{"formula": "fluorite-type CoSi2", "sg": "Fm-3m", "case": "(110) surface, 9.4 Å film", "xc": "GGA-PBE", "remark": "doubtful: it includes the strain energy of another functional's geometry", "surface energy [J/m2]": 1.70}
{"formula": "B2 PdAl", "sg": "Pm-3m", "case": "(110) surface, 4.4 Å film", "xc": "GGA-PBEsol", "remark": "doubtful: it includes the strain energy of another functional's geometry", "surface energy [J/m2]": 1.56}
{"formula": "Cd2 I1 P3", "sg": "C2/c, #15", "case": "(001) surface plane, 7.4 Å thick film", "xc": "SCAN", "remark": "doubtful: it includes the strain energy of another functional's geometry", "surface energy [J/m2]": 0.72}
{"formula": "ordered WGe₀.₅Si₁.₅", "sg": "Cmmm, #65", "case": "(010) surface plane, 4.0 Å thick film", "xc": "PET-OMAD-S (machine-learned potential)", "surface energy [J/m2]": 2.21}
{"formula": "NbCr3C4", "sg": "C2/m", "case": "(100) surface, 14.4 Å film", "xc": "PET-OMat-S (machine-learned potential)", "surface energy [J/m2]": 2.05}
{"formula": "Ge1 Sb2 Sn1 Te5", "sg": "Cm, #8", "case": "(010) surface plane, 12.4 Å thick film", "xc": "LDA", "remark": "doubtful: it includes the strain energy of another functional's geometry", "surface energy [J/m2]": 0.32}
{"formula": "zirconium orthogermanate (ZrGeO₄)", "sg": "Cmmm, #65", "case": "(010) surface plane, 16.9 Å thick film", "xc": "rigid-ion Morse (force field)", "surface energy [J/m2]": 2.16}
{"formula": "Cl1 O3 Rb1", "sg": "R3m, #160", "case": "(112̄0) surface plane, 6.1 Å thick film", "xc": "GGA-PBEsol", "surface energy [J/m2]": 0.20}
{"formula": "CaB6", "sg": "Pm-3m", "case": "(110) surface, 14.6 Å film", "xc": "MACE-MPA-0 (machine-learned potential)", "surface energy [J/m2]": 2.47}
{"formula": "GaAlNAs", "sg": "P3m1", "case": "(11-20) surface, 5.3 Å film", "xc": "MACE-MPA-0 (machine-learned potential)", "surface energy [J/m2]": 0.44}
{"formula": "Nb2W2Mo", "sg": "C2/m", "case": "(100) surface, 6.6 Å film", "xc": "PET-MAD-S 1.6 (machine-learned potential)", "surface energy [J/m2]": 3.53}
{"formula": "Mn1 O2 Zn1", "sg": "P6̄m2, #187", "case": "(112̄0) surface plane, 7.1 Å thick film", "xc": "WC", "remark": "not the ground state; doubtful: it includes the strain energy of another functional's geometry", "surface energy [J/m2]": 1.06}
{"formula": "ordered Ta₀.₅Nb₀.₅N", "sg": "P6̄m2, #187", "case": "(112̄0) surface plane, 5.9 Å thick film", "xc": "PET-MAD-S 1.6 (machine-learned potential)", "surface energy [J/m2]": 2.57}
{"formula": "C1 N4 Nb5", "sg": "I4/m, #87", "case": "(110) surface plane, 19.7 Å thick film", "xc": "GGA-PBE", "remark": "doubtful: it includes the strain energy of another functional's geometry", "surface energy [J/m2]": 1.48}
{"formula": "TiBrCl", "sg": "P4/nmm", "case": "(100) surface, 9.2 Å film", "xc": "PET-OMat-S+D3(BJ) (machine-learned potential)", "surface energy [J/m2]": 0.29}
{"formula": "Al1 B1 N2", "sg": "P3m1, #156", "case": "(112̄0) surface plane, 4.3 Å thick film", "xc": "PET-OMAD-S (machine-learned potential)", "surface energy [J/m2]": 1.49}